Relaxed structures from a DFT study of Cr on Ge's site at the perfect screw dislocation in Ge (Fd-3m)

They can include metastable forms and reference structures, such as a clean host or a free molecule. Learned potentials proposed many of the starting structures, and made any amorphous part.

The defect in the dipole's cell (CrGe575, charge -1, net moment 3 μB), relaxed in r2SCAN:
576
Lattice="21.2816 -19.7002 2.0054 20.7081 19.7002 -2.014 0 0 16.0607" pbc="T T T"
Ge 30.177 10.242 -1.005
Ge 27.847 9.457 -0.777
Ge 13.867 6.913 -0.664
Ge 13.869 9.374 -0.733
Ge 25.533 6.181 -0.566
Ge 16.188 10.213 -0.586
Ge 23.178 10.283 -0.569
Ge 16.182 12.674 -0.551
Ge 25.489 13.585 -0.608
Ge 18.556 6.14 -0.491
Ge 20.872 6.982 -0.481
Ge 20.859 9.442 -0.525
Ge 23.167 12.745 -0.514
Ge 18.498 13.512 -0.471
Ge 18.59 3.682 -0.346
Ge 18.47 15.971 -0.332
Ge 20.777 16.822 -0.308
Ge 20.705 19.278 -0.051
Ge 14.189 -0.474 0.048
Ge 27.935 -0.396 0.043
Ge 16.447 0.38 -0.036
Ge 40.794 0.404 0.006
Ge 33.697 0.332 0.06
Ge 5.835 0.471 0.087
Ge 25.756 -3.671 0.405
Ge 14.115 -2.939 0.372
Ge 5.715 2.921 0.375
Ge 36.084 3.65 0.419
Ge 28.075 -2.834 0.545
Ge 30.222 0.3 0.606
Ge 33.783 2.784 0.577
Ge 8.048 3.674 0.628
Ge 11.827 -6.299 0.747
Ge 11.836 -3.878 0.668
Ge 8.049 6.156 0.729
Ge 30.472 -6.938 0.856
Ge 31.359 6.947 0.87
Ge 31.359 9.413 0.949
Ge 10.361 9.433 1
Ge 9.474 -6.995 1.084
Ge 10.362 6.963 1.085
Ge 32.775 -6.088 1.196
Ge 32.74 -3.583 1.228
Ge 29.038 3.738 1.22
Ge 29.021 6.189 1.177
Ge 12.694 10.221 1.22
Ge 26.681 10.28 1.277
Ge 26.676 12.75 1.344
Ge 7.063 -2.777 1.44
Ge 12.754 2.8 1.402
Ge 15.052 6.11 1.391
Ge 17.362 9.405 1.438
Ge 24.353 9.465 1.419
Ge 15.009 13.496 1.444
Ge 15.073 3.648 1.546
Ge 22.045 6.166 1.533
Ge 17.373 6.945 1.489
Ge 24.364 7.004 1.45
Ge 19.68 10.245 1.482
Ge 19.667 12.703 1.529
Ge 21.982 13.545 1.519
Ge 4.749 -3.645 1.564
Ge 35.089 -2.911 1.591
Ge 26.728 2.893 1.579
Ge 10.754 -0.568 1.674
Ge 19.764 2.857 1.698
Ge 22.072 3.705 1.671
Ge 21.948 16.003 1.666
Ge 35.018 -0.459 1.935
Ge 26.648 0.435 1.921
Ge 17.541 -0.453 2.032
Ge 24.384 -0.408 1.994
Ge 2.283 0.437 1.991
Ge 12.97 0.371 1.962
Ge 19.843 0.402 1.975
Ge 37.326 0.387 2.016
Ge 6.973 -0.342 2.117
Ge 20.036 -16.84 2.28
Ge 22.344 -15.986 2.3
Ge 22.239 -3.7 2.3
Ge 17.595 -2.911 2.275
Ge 24.546 -2.852 2.343
Ge 22.322 -13.527 2.434
Ge 19.959 -6.999 2.438
Ge 22.273 -6.157 2.446
Ge 15.287 -3.757 2.382
Ge 37.268 2.836 2.368
Ge 4.544 3.74 2.389
Ge 17.665 -12.756 2.481
Ge 24.637 -12.684 2.51
Ge 17.654 -10.297 2.529
Ge 24.638 -10.223 2.542
Ge 19.971 -9.457 2.484
Ge 15.3 -6.215 2.522
Ge 15.347 -13.591 2.576
Ge 26.962 -6.917 2.617
Ge 10.624 -2.895 2.614
Ge 12.985 -9.506 2.735
Ge 26.955 -9.375 2.682
Ge 12.988 -7.053 2.741
Ge 29.319 -3.639 2.685
Ge 32.559 3.659 2.683
Ge 29.3 -6.114 2.807
Ge 9.201 3.008 2.762
Ge 32.548 6.121 2.816
Ge 9.102 0.597 3.048
Ge 30.178 10.255 3.013
Ge 30.061 0.614 3.115
Ge 33.971 -7.018 3.204
Ge 8.3 -6.135 3.162
Ge 30.201 3.027 3.227
Ge 11.55 6.119 3.164
Ge 27.859 6.982 3.248
Ge 8.314 -3.659 3.283
Ge 31.639 -2.865 3.326
Ge 11.554 3.647 3.311
Ge 13.863 9.407 3.281
Ge 27.852 9.451 3.252
Ge 13.874 6.94 3.353
Ge 16.19 10.22 3.428
Ge 23.174 10.275 3.443
Ge 25.484 13.572 3.393
Ge 18.548 6.132 3.521
Ge 25.53 6.189 3.453
Ge 20.866 6.976 3.529
Ge 20.854 9.436 3.488
Ge 16.178 12.679 3.463
Ge 23.164 12.735 3.497
Ge 18.494 13.518 3.545
Ge 36.271 -3.745 3.587
Ge 3.544 -2.84 3.634
Ge 16.264 2.821 3.615
Ge 25.552 3.732 3.578
Ge 38.583 -2.907 3.699
Ge 23.242 2.889 3.699
Ge 18.578 3.672 3.665
Ge 18.467 15.978 3.687
Ge 20.774 16.825 3.712
Ge 27.925 -0.35 3.919
Ge 3.376 -0.395 3.988
Ge 20.999 -0.423 4.015
Ge 38.544 -0.449 3.962
Ge 16.309 0.373 3.985
Ge 23.281 0.434 3.982
Ge 40.842 0.402 4.006
Ge 20.699 19.279 4.002
Ge 13.99 -0.49 4.097
Ge 33.976 0.381 4.055
Ge 5.634 0.457 4.068
Ge 23.52 -16.809 4.279
Ge 18.87 -16.023 4.328
Ge 18.764 -3.731 4.301
Ge 21.069 -2.878 4.275
Ge 18.791 -6.189 4.439
Ge 25.743 -3.645 4.42
Ge 14.112 -2.939 4.387
Ge 31.766 -0.573 4.362
Ge 5.713 2.921 4.392
Ge 36.073 3.649 4.44
Ge 18.839 -13.563 4.466
Ge 25.809 -13.503 4.52
Ge 21.155 -12.719 4.454
Ge 21.145 -10.258 4.494
Ge 23.463 -9.417 4.535
Ge 16.477 -7.028 4.518
Ge 23.455 -6.955 4.481
Ge 28.06 -2.789 4.54
Ge 14.17 -12.781 4.633
Ge 16.482 -9.487 4.554
Ge 25.774 -6.111 4.577
Ge 11.779 -3.691 4.643
Ge 33.754 2.808 4.593
Ge 28.13 -12.685 4.693
Ge 14.167 -10.328 4.696
Ge 28.132 -10.228 4.706
Ge 11.781 -6.172 4.748
Ge 7.992 3.859 4.684
Ge 8.002 6.279 4.761
Ge 30.468 -6.981 4.883
Ge 31.357 6.957 4.888
Ge 30.46 -9.442 4.959
Ge 10.365 9.43 5.02
Ge 31.357 9.421 4.964
Ge 9.467 -6.976 5.108
Ge 10.357 6.97 5.095
Ge 32.823 -6.288 5.214
Ge 29.033 6.172 5.238
Ge 32.829 -3.868 5.277
Ge 29.03 3.708 5.334
Ge 12.697 10.208 5.269
Ge 26.666 10.298 5.285
Ge 7.073 -2.819 5.422
Ge 12.765 2.763 5.45
Ge 15.049 6.099 5.406
Ge 24.347 9.467 5.435
Ge 26.661 12.758 5.36
Ge 22.037 6.17 5.547
Ge 17.372 6.94 5.506
Ge 24.354 7.007 5.466
Ge 17.361 9.403 5.453
Ge 19.682 10.243 5.497
Ge 19.669 12.705 5.543
Ge 15.015 13.487 5.469
Ge 21.988 13.548 5.532
Ge 4.754 -3.666 5.566
Ge 35.108 -2.935 5.606
Ge 26.707 2.921 5.602
Ge 15.081 3.629 5.567
Ge 9.069 0.55 5.691
Ge 19.756 2.859 5.709
Ge 22.064 3.711 5.682
Ge 21.956 16.009 5.68
Ge 26.779 0.47 5.912
Ge 17.534 -0.455 5.999
Ge 35.18 -0.474 5.965
Ge 6.852 -0.39 5.983
Ge 24.476 -0.39 6.006
Ge 19.816 0.403 5.966
Ge 37.44 0.374 6.029
Ge 12.855 0.327 6.127
Ge 2.29 0.433 6.064
Ge 20.051 -16.843 6.294
Ge 22.356 -15.995 6.313
Ge 22.243 -3.69 6.319
Ge 17.587 -2.91 6.282
Ge 22.331 -13.535 6.449
Ge 15.283 -3.76 6.401
Ge 24.553 -2.838 6.368
Ge 37.279 2.82 6.373
Ge 4.542 3.738 6.403
Ge 17.662 -12.754 6.499
Ge 24.644 -12.692 6.526
Ge 17.653 -10.294 6.547
Ge 19.971 -9.453 6.502
Ge 19.96 -6.995 6.457
Ge 15.301 -6.217 6.53
Ge 22.276 -6.15 6.464
Ge 15.344 -13.592 6.602
Ge 24.635 -10.233 6.557
Ge 26.951 -6.953 6.625
Ge 9.202 2.875 6.63
Ge 12.98 -9.494 6.722
Ge 26.96 -9.418 6.69
Ge 12.98 -7.035 6.706
Ge 29.267 -3.667 6.672
Ge 32.511 3.637 6.718
Ge 29.274 -6.137 6.816
Ge 10.627 -3.022 6.777
Ge 32.526 6.111 6.832
Ge 31.725 -0.629 6.96
Ge 30.174 10.253 7.029
Ge 10.725 -0.612 7.062
Ge 8.28 -6.132 7.187
Ge 31.622 -3.04 7.209
Ge 11.53 6.112 7.175
Ge 27.832 7.039 7.248
Ge 33.979 -7.041 7.282
Ge 8.276 -3.661 7.332
Ge 30.187 2.889 7.338
Ge 11.513 3.638 7.296
Ge 13.869 9.371 7.304
Ge 27.838 9.485 7.256
Ge 13.868 6.911 7.369
Ge 16.188 10.212 7.447
Ge 25.491 13.58 7.421
Ge 18.557 6.14 7.54
Ge 25.522 6.197 7.466
Ge 20.859 9.442 7.506
Ge 23.179 10.282 7.462
Ge 16.181 12.673 7.485
Ge 23.167 12.744 7.516
Ge 36.277 -3.756 7.609
Ge 3.563 -2.845 7.641
Ge 16.285 2.83 7.642
Ge 25.535 3.741 7.606
Ge 20.874 6.981 7.55
Ge 18.497 13.511 7.563
Ge 38.581 -2.91 7.725
Ge 23.228 2.894 7.712
Ge 18.593 3.682 7.687
Ge 18.467 15.971 7.705
Ge 20.774 16.822 7.726
Ge 33.844 0.309 7.919
Ge 38.53 -0.457 8.023
Ge 3.514 -0.396 8.019
Ge 20.968 -0.421 8.011
Ge 27.822 -0.395 8.012
Ge 16.451 0.383 7.998
Ge 23.262 0.437 7.96
Ge 40.81 0.402 8.044
Ge 20.697 19.276 7.997
Ge 14.192 -0.472 8.08
Ge 5.833 0.469 8.121
Ge 30.031 0.567 8.238
Ge 23.518 -16.808 8.308
Ge 18.874 -16.023 8.337
Ge 18.755 -3.726 8.313
Ge 21.06 -2.876 8.288
Ge 25.745 -3.665 8.433
Ge 14.117 -2.936 8.404
Ge 5.715 2.919 8.407
Ge 36.069 3.619 8.439
Ge 18.843 -13.565 8.477
Ge 25.812 -13.503 8.546
Ge 21.156 -12.722 8.465
Ge 21.145 -10.263 8.507
Ge 23.461 -9.421 8.549
Ge 16.467 -7.03 8.535
Ge 23.451 -6.962 8.496
Ge 18.782 -6.186 8.454
Ge 14.15 -12.775 8.649
Ge 16.475 -9.49 8.571
Ge 25.77 -6.127 8.589
Ge 28.061 -2.822 8.577
Ge 33.753 2.751 8.567
Ge 14.148 -10.307 8.708
Ge 11.837 -3.875 8.699
Ge 8.047 3.671 8.66
Ge 28.124 -12.666 8.76
Ge 28.127 -10.213 8.752
Ge 11.828 -6.294 8.779
Ge 8.047 6.152 8.762
Ge 30.461 -6.975 8.895
Ge 31.355 6.966 8.911
Ge 30.463 -9.439 8.976
Ge 10.359 9.426 9.038
Ge 31.361 9.428 8.983
Ge 9.474 -6.987 9.116
Ge 10.361 6.958 9.119
Ge 32.785 -6.191 9.238
Ge 29 6.274 9.233
Ge 32.78 -3.728 9.318
Ge 28.993 3.856 9.304
Ge 12.694 10.207 9.266
Ge 26.68 10.286 9.319
Ge 12.755 2.802 9.434
Ge 15.052 6.112 9.426
Ge 26.676 12.754 9.381
Ge 7.063 -2.778 9.471
Ge 17.374 6.946 9.521
Ge 24.362 7.009 9.489
Ge 17.362 9.405 9.471
Ge 24.352 9.469 9.454
Ge 19.681 10.244 9.514
Ge 15.005 13.494 9.481
Ge 4.75 -3.649 9.594
Ge 35.1 -2.939 9.617
Ge 26.713 2.919 9.609
Ge 15.074 3.649 9.579
Ge 22.046 6.167 9.569
Ge 19.667 12.703 9.562
Ge 21.982 13.544 9.55
Ge 10.755 -0.567 9.705
Ge 19.767 2.858 9.733
Ge 22.075 3.707 9.711
Ge 21.947 16.002 9.699
Ge 26.626 0.457 9.94
Ge 34.976 -0.494 9.952
Ge 24.371 -0.397 10.019
Ge 2.277 0.434 10.031
Ge 12.972 0.372 9.994
Ge 19.846 0.404 10.02
Ge 37.293 0.364 10.033
Ge 17.544 -0.451 10.07
Ge 6.973 -0.343 10.149
Ge 20.041 -16.842 10.313
Ge 22.346 -15.987 10.332
Ge 22.237 -3.698 10.33
Ge 17.597 -2.909 10.309
Ge 15.289 -3.755 10.414
Ge 24.541 -2.843 10.373
Ge 37.253 2.815 10.394
Ge 4.542 3.739 10.421
Ge 22.322 -13.529 10.466
Ge 17.657 -12.768 10.51
Ge 24.636 -12.687 10.541
Ge 19.967 -9.462 10.515
Ge 19.957 -7.002 10.469
Ge 22.271 -6.156 10.477
Ge 15.336 -13.611 10.603
Ge 17.649 -10.306 10.56
Ge 24.634 -10.227 10.573
Ge 26.954 -6.927 10.645
Ge 15.302 -6.212 10.554
Ge 10.625 -2.893 10.645
Ge 26.949 -9.383 10.712
Ge 29.305 -3.661 10.703
Ge 32.552 3.63 10.701
Ge 12.987 -9.498 10.768
Ge 12.99 -7.047 10.773
Ge 29.287 -6.128 10.834
Ge 30.114 0.58 10.811
Ge 9.201 3.008 10.794
Ge 32.549 6.1 10.835
Ge 30.179 10.259 11.049
Ge 9.103 0.597 11.079
Ge 8.3 -6.132 11.195
Ge 30.203 2.975 11.209
Ge 11.55 6.12 11.198
Ge 33.971 -7.037 11.269
Ge 8.315 -3.657 11.316
Ge 31.625 -2.915 11.303
Ge 11.553 3.647 11.343
Ge 27.859 7 11.317
Ge 13.863 9.408 11.326
Ge 27.851 9.465 11.303
Ge 13.873 6.941 11.391
Ge 25.484 13.573 11.429
Ge 25.533 6.192 11.492
Ge 20.855 9.436 11.52
Ge 16.189 10.221 11.462
Ge 23.174 10.275 11.478
Ge 16.176 12.68 11.499
Ge 23.164 12.736 11.529
Ge 36.26 -3.747 11.635
Ge 16.266 2.821 11.647
Ge 25.561 3.734 11.625
Ge 18.548 6.132 11.554
Ge 20.866 6.976 11.563
Ge 18.493 13.519 11.577
Ge 38.57 -2.908 11.736
Ge 3.544 -2.843 11.665
Ge 23.253 2.89 11.74
Ge 18.579 3.672 11.699
Ge 18.462 15.98 11.72
Ge 20.77 16.826 11.743
Ge 28.002 -0.328 11.862
Ge 38.483 -0.453 12.014
Ge 3.377 -0.397 12.021
Ge 16.31 0.373 12.02
Ge 23.312 0.436 12.033
Ge 40.799 0.396 12.047
Ge 20.687 19.28 12.029
Ge 13.99 -0.489 12.13
Ge 21.021 -0.419 12.058
Ge 33.865 0.313 12.066
Ge 5.635 0.458 12.1
Ge 31.619 -0.638 12.231
Ge 23.519 -16.811 12.313
Ge 18.768 -3.73 12.333
Ge 21.075 -2.876 12.308
Ge 18.857 -16.032 12.354
Ge 25.757 -3.633 12.439
Ge 14.113 -2.938 12.418
Ge 5.713 2.922 12.423
Ge 18.834 -13.571 12.495
Ge 21.15 -12.722 12.484
Ge 21.144 -10.26 12.525
Ge 16.478 -7.03 12.549
Ge 23.459 -6.952 12.511
Ge 18.792 -6.189 12.47
Ge 36.056 3.627 12.464
Ge 25.809 -13.503 12.552
Ge 16.481 -9.491 12.584
Ge 23.463 -9.415 12.565
Ge 25.779 -6.101 12.605
Ge 28.072 -2.763 12.555
Ge 33.744 2.76 12.608
Ge 14.167 -12.791 12.658
Ge 28.129 -12.684 12.724
Ge 14.167 -10.335 12.724
Ge 28.131 -10.226 12.737
Ge 11.78 -3.689 12.675
Ge 7.992 3.862 12.715
Ge 11.782 -6.169 12.78
Ge 8.004 6.283 12.792
Ge 30.463 -6.975 12.916
Ge 31.368 6.939 12.915
Ge 30.457 -9.436 12.991
Ge 31.361 9.407 12.991
Ge 9.468 -6.973 13.141
Ge 10.357 6.977 13.127
Ge 10.365 9.44 13.052
Ge 32.805 -6.254 13.255
Ge 32.775 -3.826 13.331
Ge 29.063 6.11 13.267
Ge 12.691 10.232 13.305
Ge 26.666 10.301 13.329
Ge 29.093 3.619 13.372
Ge 15.05 6.096 13.438
Ge 26.66 12.76 13.398
Ge 7.073 -2.819 13.453
Ge 12.764 2.762 13.48
Ge 17.371 6.94 13.537
Ge 24.355 7.005 13.503
Ge 17.362 9.403 13.484
Ge 24.348 9.465 13.469
Ge 19.682 10.244 13.527
Ge 15.009 13.498 13.501
Ge 4.755 -3.666 13.598
Ge 35.07 -2.933 13.643
Ge 26.744 2.908 13.636
Ge 15.081 3.627 13.598
Ge 22.039 6.168 13.58
Ge 19.671 12.705 13.572
Ge 21.989 13.549 13.562
Ge 9.07 0.551 13.721
Ge 19.76 2.858 13.742
Ge 22.068 3.71 13.717
Ge 21.957 16.01 13.708
Ge 26.908 0.461 13.938
Ge 17.54 -0.456 14.031
Ge 6.855 -0.39 14.013
Ge 24.565 -0.387 14.044
Ge 19.825 0.403 14
Ge 35.022 -0.48 14.059
Ge 2.283 0.435 14.092
Ge 37.327 0.358 14.082
Ge 12.852 0.326 14.158
Ge 20.038 -16.847 14.325
Ge 22.347 -15.996 14.343
Ge 22.258 -3.686 14.349
Ge 17.589 -2.911 14.313
Ge 15.284 -3.761 14.431
Ge 24.574 -2.837 14.397
Ge 37.256 2.813 14.408
Ge 4.541 3.743 14.432
Ge 22.329 -13.534 14.479
Ge 17.655 -12.762 14.527
Ge 19.969 -9.455 14.532
Ge 19.964 -6.994 14.488
Ge 22.281 -6.148 14.494
Ge 15.337 -13.608 14.628
Ge 24.645 -12.687 14.556
Ge 17.652 -10.3 14.577
Ge 24.641 -10.225 14.587
Ge 15.302 -6.219 14.56
Ge 26.968 -9.399 14.719
Ge 12.98 -7.039 14.736
Ge 26.968 -6.927 14.652
Ge 29.314 -3.595 14.681
Ge 9.202 2.876 14.66
Ge 32.544 3.609 14.748
Ge 12.981 -9.5 14.751
Ge 29.291 -6.081 14.841
Ge 10.627 -3.022 14.808
Cr 31.647 -0.216 14.789
Ge 32.537 6.089 14.858
Ge 10.724 -0.612 15.093
Ge 8.279 -6.132 15.22
Ge 31.614 -2.699 15.166
Ge 11.53 6.114 15.203
Ge 33.966 -7.007 15.319
Ge 30.287 2.655 15.333
Ge 11.513 3.64 15.326
Ge 27.852 7 15.269
Ge 8.276 -3.661 15.363
Ge 36.261 -3.745 15.639
Ge 25.553 3.722 15.634
Ge 3.564 -2.842 15.67
Ge 16.284 2.827 15.671
Ge 23.24 2.887 15.741
Ge 38.57 -2.908 15.757
Ge 38.505 -0.453 16.042
Ge 3.516 -0.393 16.042
Ge 20.993 -0.422 16.037
Ge 23.301 0.43 15.982
Ge 23.515 -16.806 16.336
Ge 18.76 -3.725 16.342
Ge 21.068 -2.876 16.316
Ge 18.858 -16.032 16.367
Ge 18.836 -13.571 16.507
Ge 21.151 -12.725 16.494
Ge 21.144 -10.266 16.537
Ge 23.454 -6.963 16.526
Ge 18.784 -6.186 16.483
Ge 25.814 -13.497 16.575
Ge 16.475 -9.49 16.6
Ge 23.461 -9.422 16.578
Ge 16.468 -7.031 16.564
Ge 25.775 -6.129 16.619
Ge 14.154 -12.781 16.676
Ge 14.149 -10.312 16.736
Ge 28.127 -12.655 16.789
Ge 28.133 -10.198 16.78
Ge 30.468 -9.412 17.003
